We ran PBEsol + Landauer transport on S at the (10-12)[1-210] symmetric tilt grain boundary in hcp Ru (substituting for Ru, 2.92 solute atoms per nm²) (remark: the same calculation in r2SCAN missed its lab check on pure metals' clean boundaries; may not be converged) and found that its excess specific resistance relative to the clean boundary is 0.083 fΩ m², its specific resistance (resistance × area) is 0.627 fΩ m², its mean reflection coefficient for electrons is 52.0 % and its Landauer conductance per unit area is 0.8299 ×10¹⁵ S/m². When a Cl atom (bonded to Si; one of 2 alike) of intact adsorbed SiCl4 on β-Si3N4 (0001) facet functionalized with NH2 at 6.0/nm² and NH at 6.0/nm² (coverage 0.67 per nm²) is calculated with r2SCAN ΔSCF on r2SCAN+rVV10 geometries (remark: its lab check passed, but had no case like this), the Cl 2p3/2 core ionization energy (relative to the vacuum level of the surface with no adsorbate, calibrated using one experimental peak) is 203.61 eV. When the gas-phase dissociative electron attachment e⁻ + OsOCl4 → OsOCl3 + Cl⁻ is calculated with ωB97M-V//ωB97X-D3(BJ) (remark: not checked against measurements), the 0 K thermochemical limit for the reaction is -1.36 eV. When the reaction Cu(acac)2* → Cu(acac)* + acac* on Al-terminated θ-CuAl2(001) precovered with 1.1 acac per nm² (1.83 nm² cell, acac: acetylacetonate) is calculated with rev-vdW-DF2 (remark: this method missed its lab check on clean surfaces' barriers; the barrier may be far too high, as the path may not begin at the reactant's lowest pose; the surface itself rearranges), the apparent activation energy relative to the gas-phase reactant is -3.61 eV. We ran PBE0-D3(BJ)/SMD//B3LYP-D4 with no outer waters on the aqueous conversion of [Hf(SO4)(H2O)7]²⁺ (square antiprismatic, singlet, ligand bound by 1 sulfuryl O) to [Hf(HSO4)(OH)(H2O)6]²⁺ (square antiprismatic, singlet, ligand bound by 1 sulfuryl O, protonated at sulfuryl O) (balanced by liquid water; ligand, in any protonation state: sulfate) (remark: not checked against measurements) and found that its standard Gibbs energy change (ΔG°, 25 °C) is 12.1 kJ/mol. We ran r2SCAN on a complex of Cl substituting for C and an interstitial H atom in 4H-carborundum (space group P6_3mc, no. 186) (4H polytype, charge +2, Cs symmetry, local vibrational mode: the 3rd highest of 3, a bend or wag of H across its bond to Si) (remark: the structure may be metastable in r2SCAN) and found that its proportion of the vibrational mode's kinetic energy localised on the hydrogen of the defect is 0.93 and its tilt of the defect H atom's oscillation direction away from the c-axis is 21 deg. We ran RPBE on r2SCAN+rVV10 geometries on Cu adatom on free-standing graphene with a hexavacancy (one six-membered ring missing) whose 6 rim atoms are replaced by N (remark: the same calculation in r2SCAN+rVV10 missed its lab check) and found that its adsorption energy at the most stable site, relative to the isolated atom (positive = bound) is 2.78 eV and its relative energy of the deepest site (zero: adatom on pristine sheet) is -2.89 eV. We ran transition-state theory on rev-vdW-DF2//r2SCAN+rVV10 on the reaction Mo(CO)6 → Mo(CO)5* + CO* at a full inhibitor layer of butylamine (bound by BuNH2 → C4H10N* + ½ H2; 6.1 per nm²), less one molecule per cell, on pristine W(110) (1.48 nm² cell, gas at 10 Pa) (remark: not checked against measurements; from a constrained structure, not a true saddle; the inhibitors move aside, over an unknown barrier; the top may be a constrained point on the way into the layer; with estimated vibrations) and found that its Arrhenius Ea of the reaction from the adsorbed state at 250 °C is 3.08 eV, its log10 of the first-order rate constant for reaction of the adsorbed species, in s⁻¹, at 250 °C is -19.3, its decadic logarithm of the reverse reaction rate constant, k in s⁻¹, at 250 °C is -19.6 and its log10 of the fraction of impinging molecules that react at 250 °C is -33.5. We ran LAK on r2SCAN geometries on an In atom (bonded to 6 O; 3.48 Å from the defect) at an O vacancy (charge +2; the missing O was bonded to 1 In, 1 Ga and 1 Zn; nearest metals Ga at 2.1 Å, In at 2.5 Å, Zn at 2.5 Å, In at 3.3 Å and Ga at 3.4 Å) in amorphous InGaZnO4 of low density (4.75 g/cm³) (remark: such values missed their lab check, which had only other elements; a learned potential made the glass) and found that its ¹¹⁵In NQCC (C_Q) is -138 MHz. We ran r2SCAN on HSE06 geometries on a complex of an interstitial H atom and interstitial O in alpha-quartz silicon dioxide (charge 0, spin 1/2, about C1 symmetry, nucleus: O with 2 Si at 1.60 to 1.61 Å, 2.32 Å from the atom with the most spin) and found that its ¹⁷O quadrupole coupling constant is -5.31 MHz and its spin density integrated over the atom's Voronoi cell is 0.073 electrons. When Hf0.5Zr0.5O2:Tm (18.8 cat%) in the monoclinic P21/c phase with compensating V_O on 4.69% of sites (stress-free, one quasi-random Hf13Zr13Tm6O61 cell) is calculated with r2SCAN+rVV10, the Bader charge of Tm (average) is 2.20 e, the Bader charge of Hf (average) is 2.72 e, the Bader charge of Zr (average) is 2.66 e and the Bader charge of O (average) is -1.36 e. We ran r2SCAN + T-matrix and Boltzmann transport on Ga substituting for Ge in zinc blende GeSi (ordered model, charge -1, no free-carrier scattering, 1e20 defects/cm³) (remark: this method missed its lab check on dopants that give free carriers; the real, disordered material conducts heat much less well) and found that its LTC at room temperature with a 20 nm boundary MFP is 10.0 W m-1 K-1, its LTC at room temperature with a 100 nm boundary MFP is 26.9 W m-1 K-1 and its LTC at room temperature with a 1000 nm boundary MFP is 64.5 W m-1 K-1. We ran transition-state theory on r2SCAN+rVV10 (no better than guessing on published processes) on the initial uptake of bis(ethylcyclopentadienyl)ruthenium after the inhibitor HCOOH (100 Pa; a full layer wherever it stays) on adsorbate-free TiN(100) versus a-Si3N4 with coverages of 4.3 NH2 nm⁻² and 4.3 NH nm⁻² (precursor at 10 Pa) (remark: this method missed its lab check on sticking probabilities; first steps on ideal surfaces, not a film's selectivity; one patch of a glass that a learned potential made; the slab has a lower form; this approach missed its lab check on selectivity; uptake on TiN(100) may be too low) and found that its log₁₀ of the uptake selectivity ratio, TiN(100) over Si3N4, at 150 °C is -13.7, its log₁₀ of the uptake selectivity ratio, TiN(100) over Si3N4, at 250 °C is -11.1 and its log₁₀ of the uptake selectivity ratio, TiN(100) over Si3N4, at 350 °C is -9.3. When [Bi(C2H5O7P2)(OH)(H2O)4]- (solvent: water) (pentagonal bipyramidal, singlet, ligand bound by 2 phosphoryl O, protonated at alcohol O and phosphoryl O; ligand, in any protonation state: 1-hydroxyethane-1,1-diphosphonate) is calculated with B3LYP-D4/C-PCM with 12 explicit outer waters, the average Bi–O(phosphoryl) bond length is 2.305 angstrom, the d_avg(Bi–OH) is 2.204 angstrom, the average Bi–Ow bond distance is 2.701 angstrom, the number of solute–H···OH₂ hydrogen bonds to the outer waters is 8 and the hydrogen-bond number NHB (donor: outer waters, acceptor: solute) is 12. When the gas-phase ion-pair formation e⁻ + PH2Et → PH2⁻ + C2H5⁺ + e⁻ is calculated with r2SCAN-D4//ωB97X-D3(BJ) (remark: not checked against measurements), the 0 K thermochemical limit for the reaction is 9.80 eV. We ran HISS on F interstitial in amorphous In-Ga-O (In:Ga = 2:1) (at a site where it rests at charge -1 as a fluoride ion, with F bonded to Ga at 2.05 Å, In at 2.17 Å, In at 2.59 Å, Fermi level at the conduction band minimum, against ½F2) (remark: a learned potential made the glass; not checked against measurements; one site in one model) and found that its formation energy in charge state -1 is -3.25 eV. When a surface O atom (bonded to 2 Hf, and to C of the adsorbate; 0.6 Å below the adsorbate-free surface's top heavy atom) beside intact adsorbed CoCp(CO)2 on hydroxylated (-111) surface of monoclinic HfO2 with 2.3 terminal and 2.3 bridging OH groups per nm² (coverage 0.76 per nm²) is calculated with r2SCAN+rVV10 (remark: a bond of the surface opens), the shortest O–Hf bond length is 2.16 angstrom, the d_max(O–Hf) is 2.30 angstrom and the O(surface)-C(adsorbate) bond distance is 1.34 angstrom. When N on Ga's site in wurtzite GaN (space group P63mc) (net spin 1 μB at charge -1 and 2 μB at charge -2) is calculated with r2SCAN (remark: the spin is unsure; from an extrapolated curve; such barriers missed their lab check, and real ones can be far lower), the classical hole capture barrier at charge -2 from the configuration coordinate diagram is 2.13 eV. We ran r2SCAN+rVV10//rev-vdW-DF2 on the reaction HN(CH3)2* → N(CH3)2* + H* on Si-terminated ZrSi2(021) (axes c < a < b) (remark: not checked against measurements) and found that its ΔrE for separately adsorbed species is -0.95 eV. When an unsupported 1.7-nm-thick nanosheet with (001) faces, made of TiSi2 (titanium disilicide) (space group Fddd, no. 70) (with a the shortest axis and c the longest, 8 atomic layers, with 5.1 F atoms/nm² adsorbed in an ordered layer on the top face) is calculated with r2SCAN, the separation of atomic planes 1 and 2 from the top after relaxation is 2.159 angstrom, the separation of atomic planes 2 and 3 from the top after relaxation is 2.146 angstrom and the separation of atomic planes 3 and 4 from the top after relaxation is 2.128 angstrom. We ran r2SCAN on one absorbed water molecule (undissociated or split into a hydroxyl pair) in an amorphous oxide with cation ratio In:Ga:Zn = 4:1:1 (mean over sites beside voids) (remark: a learned potential made the glass; not checked against measurements, and a related check on crystals missed) and found that its energy difference ΔE (two hydroxyls minus intact molecule) is -0.67 eV. We ran r2SCAN-D4//ωB97X-D3(BJ) on the electron-induced heterolytic cleavage LuF2 → LuF⁺ + F⁻ in the gas phase (remark: not checked against measurements) and found that its 0 K thermochemical limit for the reaction is 9.80 eV. We ran r2SCAN + T-matrix and Boltzmann transport on Li on Be's site in wurtzite BeO (space group P63mc) (charge -1, no free-carrier scattering, 1e20 defects/cm³) (remark: this method missed its lab check on dopants that give free carriers) and found that its average inverse relaxation time for phonon-defect scattering at 3 THz (mass term only) is 0.0025 ns⁻¹, its average inverse relaxation time for phonon-defect scattering at 4 THz (mass term only) is 0.0078 ns⁻¹, its average inverse relaxation time for phonon-defect scattering at 6 THz (mass term only) is 0.041 ns⁻¹, its average inverse relaxation time for phonon-defect scattering at 8 THz (mass term only) is 0.14 ns⁻¹, its average inverse relaxation time for phonon-defect scattering at 12 THz (mass term only) is 1.1 ns⁻¹ and its average inverse relaxation time for phonon-defect scattering at 16 THz (mass term only) is 1.1 ns⁻¹. When an adlayer of OH on the Si-terminated (111) surface of NiSi2 (1.15 nm² cell) is calculated with rev-vdW-DF2 (remark: not checked against measurements), the average formation energy per adsorbate at a coverage of 0.9 nm⁻², relative to gas-phase H2O and H2 is -1.13 eV, the average formation energy per adsorbate at a coverage of 3.5 nm⁻², relative to gas-phase H2O and H2 is -1.13 eV, the average formation energy per adsorbate at a coverage of 5.2 nm⁻², relative to gas-phase H2O and H2 is -1.08 eV and the average formation energy per adsorbate at a coverage of 7.8 nm⁻², relative to gas-phase H2O and H2 is -1.04 eV.